Simulation summary

1. SrCu4As2 [P42/mnm, no. 136], Ag_Cu defect, 1 of 16 replaced: PET-OMat-S (machine-learned potential) ΔE_sub 0.10 eV
2. Fe4CoAl2 [R-3m, no. 166], (0001)-oriented surface, 17.3-Å-thick slab: HSE06 hybrid DFT (remark: doubtful: it includes the strain energy of another functional's geometry) surface formation energy 2.68 J m⁻²
3. ordered AlP0.4As0.6 [Imm2, no. 44]: DFT (PBEsol) cell volume per atom 21.9 A^3/atom
4. Ba2PdPH [P21/m], (010) surface, 6.6 Å film: DFT (PBEsol) calculated direct band gap 0.787 eV
5. Sn2InSbTe5 [P21, no. 4], nanosheet, 2 layers thick: rVV10 energy of cleavage 0.77 J m⁻²
6. HfZrSnS2Se4 [Cm, no. 8]: r2SCAN+D3(BJ) average distance d_avg from Hf to the 6 nearest atoms 2.633 Å, average distance d_avg from Zr to the 6 nearest atoms 2.657 Å
7. CoPt2Cu4 [Immm, no. 71], (0 1 0)-oriented surface, 5.4-Å-thick slab: r2SCAN meta-GGA surface formation energy 1.88 J m⁻²
8. MgAgSn [I4/mmm, no. 139], Va_Sn[0] defect, supercell of 30 atoms: r2SCAN meta-GGA electronic DOS in a window of about ±0.4 eV centered on the Fermi energy 0.352 states/eV per atom